We ran PBEsol on a neutral N vacancy (site 3 of 4) in Al5InN6 (space group P2/m) (24-atom cell) and found that its mean radial displacement of the defect's first coordination shell (positive outward) is -0.013 Å and its maximum change in position of a host atom is 0.562 Å. When the (110) surface of In (space group Im-3m) (13.2 Å film) is calculated with r²SCAN, the work function Φ is 3.86 eV. Experiment gives In (I4/mmm) a work function of 4.2 eV (clean surface in vacuum). When a (110) slab of roquesite (CuInS2) (t_film = 5.9 Å) is calculated with PBE, the E_vac − E_CBM is 4.31 eV. In experiments on CuInS2 (chalcopyrite, I-42d), the electron affinity is 4.04 eV. We ran r2SCAN+D3(BJ)-ATM on the neutral Nb vacancy (site 1 of 3) in hexagonal NbVN2 (space group P-6) (simulation box of 36 atoms) and found that its density of states N(E) averaged over approximately E_F ± 0.4 eV is 0.203 states/eV per atom. When a (001) slab of rock-salt HfC (t_film = 11.4 Å) is calculated with PBE (remark: doubtful: it includes the strain energy of another functional's geometry), the specific surface energy is 1.73 J/m2. Experimentally, HfC (phase not stated) has a mean surface energy of 1.825 J/m² (1773 K, multiphase equilibrium). We ran HSE06@PBE on an In-on-Lu substitution (4-fold site) in monoclinic GaLuO3 (space group Cm) (site fraction 1/6) and found that its calculated widest gap in the density of states around E_F is 3.880 eV and its calculated ε(lowest unoccupied) − ε(highest occupied) is 3.880 eV. When a Sn-on-As substitution (site 3 of 6) in monoclinic InGa5As6 (space group Pm) (8.33% Sn substitution) is calculated with PBEsol, the a-axis lattice constant is 7.091 Å, the unit-cell edge length b is 4.021 Å, the c-axis length is 10.10 Å, the average distance from the impurity site to the 4 nearest atoms is 2.639 Å and the change in cell volume per atom is 1.978 %. When tetragonal ordered CdSe0.5S0.5 (space group P-4m2) is calculated with PBE, the volume per atom is 28.0 A^3/atom. When the (010) surface of Ni2GeSi (space group Pmc21) (5.6 Å film) is calculated with PBE, the work function Φ is 4.15 eV. When a sheet of GeH (space group P-3m1) (1 layer) is calculated with LDA, the E_vac − E_VBM is 5.00 eV. When monoclinic In6Se3TeS2 (space group Cm) is calculated with HSE06 (remark: doubtful: it includes the strain energy of another functional's geometry), the E_mix (ref. In2SeS and In2SeTe, both R3m) is -6.133 meV/atom. When a (010) slab of orthorhombic ordered In0.8Ga0.2As (space group Imm2) (t_film = 10.8 Å) is calculated with r²SCAN, the E_vac − E_CBM is 4.15 eV.